formula & symmetry & system & theory & result \\
\hline
AgCu$_2$I$_4$ & I$\bar{4}$ & - & PBEsol & elastic constant C33 30.91 GPa; elastic constant C44 12.88 GPa; Poisson's ratio (Hill average) 0.316; longitudinal speed of sound in a polycrystal 2.401 km/s; transverse speed of sound in a polycrystal 1.245 km/s; elastic Debye temperature 132.7 K \\
calcium perrhenate (CaRe$_2$O$_8$) & P$\bar{3}$m1 & - & r2SCAN+D3(BJ) & lowest optical phonon at the zone centre (negative if imaginary) 66.19 cm⁻¹ \\
TaPt & Cmcm & -3% biaxial strain in the (010) plane & r²SCAN & lowest optical phonon at the zone centre (negative if imaginary) 89.07 cm⁻¹ \\
Hf2AlSi2 & Immm & - & PBEsol & energy of formation -0.70 eV/atom \\
NbVPd$_2$ & P4/mmm & - & AM05 & density of states within about 0.2 eV of the Fermi level 0.861 states/eV per atom \\
Ba2InO3F & P4/nmm & -2% biaxial strain in the (001) plane & PBEsol & energy relative to the unstrained cell 7.003 meV/atom; mean in-plane stress, positive in tension -3.396 GPa \\
Mo3Rh2Co & P-6m2 & - & PBEsol & bulk modulus 280 GPa \\
Sn$_2$AsTe & R$\bar{3}$m & - & r²SCAN & density of states within about 0.2 eV of the Fermi level 0.533 states/eV per atom; Drude plasma energy (mean over directions) 6.386 eV; Drude plasma energy (in the basal plane) 6.636 eV; Drude plasma energy (along c) 5.853 eV; resistivity times mean free path, ρλ (mean over directions) 10.85 10⁻¹⁶ Ω m²; resistivity times mean free path, ρλ (in the basal plane) 10.14 10⁻¹⁶ Ω m² \\